First-principles data

When an In atom (neighbours O at 2.06, 2.13, 2.20, 2.26, 2.30 and 2.32 Å; nearest metal Ga at 3.06 Å) in InGaZnO$_4$ in a low-density amorphous state at 5.24 g/cm³ (quenched, defect-free, sample ID 3) is calculated with r2SCAN meta-GGA (remark: not checked against measurements; a learned potential made the glass), the initial-state In 1s binding-energy shift (relative to its element's mean in the defect-free film) is -0.54 eV.